Simulation summary

amorphous HfO2 with 6.7 OH per 100 Å² of surface, HfCl4 adsorbed on a full inhibitor layer of pivalic acid (bound by tBuCOOH + OH* → C5H9O2* + H2O; 3.3 per nm²), less one molecule per cell,, lateral cell area: 1.19 nm²
functional: transition-state theory on r2SCAN+rVV10
remark: not checked against measurements; one patch of a glass that a learned potential made; with estimated vibrations
Arrhenius activation energy for molecular desorption (250 °C): 1.92 eV
log10 of the prefactor of molecular desorption in s⁻¹ at 250 °C: 18.2
log10 of the first-order rate constant for molecular desorption in s⁻¹ at 150 °C: -4.7
log10 of the first-order rate constant for molecular desorption in s⁻¹ at 250 °C: -0.3
log10 of the first-order rate constant for molecular desorption in s⁻¹ at 350 °C: 2.7

amorphous SiO2 with 4.1 OH per nm², dicarbonyl(cyclopentadienyl)cobalt adsorbed on a full inhibitor layer of bis(dimethylamino)dimethylsilane (bound by SiMe2(NMe2)2 + H* → SiC4H12N* + C2H7N; 2.1 per nm²), less one molecule per cell,, 1.45 nm² cell
functional: transition-state theory on ωB97M-V//r2SCAN+rVV10
remark: not checked against measurements; one patch of a glass that a learned potential made; the reference layer relaxed to a lower form; the slab has a lower form; with estimated vibrations
Arrhenius activation energy for molecular desorption (250 °C): 0.61 eV
log10 of the first-order rate constant for molecular desorption in s⁻¹ at 150 °C: 9.9
log10 of the first-order rate constant for molecular desorption in s⁻¹ at 250 °C: 11.4
log10 of the first-order rate constant for molecular desorption in s⁻¹ at 350 °C: 12.3

bare (100) face of TiN, RuO4 adsorbed on a full inhibitor layer of hexafluoroacetylacetone (enol) (bound by Hhfac → C5HO2F6* + ½ H2; 2.8 per nm²), less one molecule per cell,, lateral cell area: 1.78 nm²
functional: transition-state theory on optB88-vdW//r2SCAN+rVV10
remark: not checked against measurements; its electronic state is in doubt; with estimated vibrations
Arrhenius activation energy for molecular desorption (250 °C): 6.67 eV
log10 of the first-order rate constant for molecular desorption in s⁻¹ at 150 °C: -61.6
log10 of the first-order rate constant for molecular desorption in s⁻¹ at 250 °C: -46.4
log10 of the first-order rate constant for molecular desorption in s⁻¹ at 350 °C: -36.1

bare W(110), MoCl5 adsorbed on a full inhibitor layer of (3-aminopropyl)triethoxysilane (bound by APTES → SiC7H18NO2* + C2H5O*; 1.3 per nm²), 1.48 nm² cell
functional: transition-state theory on rev-vdW-DF2//r2SCAN+rVV10
remark: not checked against measurements; the adsorbed precursor is ionized, so this holds only at about one per cell; the reference layer relaxed to a lower form; with estimated vibrations
Arrhenius activation energy for molecular desorption (400 °C): 2.07 eV
log10 of the first-order rate constant for molecular desorption in s⁻¹ at 250 °C: -3.2
log10 of the first-order rate constant for molecular desorption in s⁻¹ at 400 °C: 1.3
log10 of the first-order rate constant for molecular desorption in s⁻¹ at 550 °C: 4.1